Calculated properties

[HSE06] hexagonal GaN, Fe on the Ga site neighboring Li on the Ga site, charge -1, spin 3, about Cs symmetry, nucleus: Ga with 4 N at 1.94 to 1.95 Å, 3.21 Å from the atom with the most spin, mean of 2 alike (remark: a state with opposed spins is lower; not HSE06's ground state): quadrupole coupling eQVzz/h of ⁶⁹Ga = -2.10 MHz, field-gradient asymmetry η = 0.32, net spin on the atom (in its Voronoi cell) = 0.008 electrons, net s spin on the atom (in its PAW sphere) = 0.002 electrons, net p spin on the atom (in its PAW sphere) = 0.004 electrons, net d spin on the atom (in its PAW sphere) = 0.004 electrons